Calculated properties

DFT-r2SCAN predicts that IrPS in Pca21 has an E_above_hull of 0.0 meV per atom, a cohesive energy per atom of 5.37 eV atom⁻¹, a mass density of 9.30 g/cm3 and a formation energy with SOC of -0.874 eV atom⁻¹. In experiments on IrPS (pyrite type), the density is 9.4 g/cm³ (298 K, X-ray density).
r2SCAN+U gives Ni2TeO6 in P4_2/mnm a mean Bader atomic volume of nickel of 7.5 Å^3, a mean Bader atomic volume of tellurium of 8.7 Å^3 and a mean Bader atomic volume of oxygen of 11.2 Å^3.